Calculated properties

Task: estimate the ωB97M-V//r2SCAN+rVV10 result for the reaction NH2* → NH2(g) (desorption of a radical) at a surface C atom on otherwise H-passivated C(110) diamond surface (H bonded to a neighbouring C, A = 1.07 nm² per cell) (remark: not checked against measurements).
Answer: energy change on desorption 3.43 eV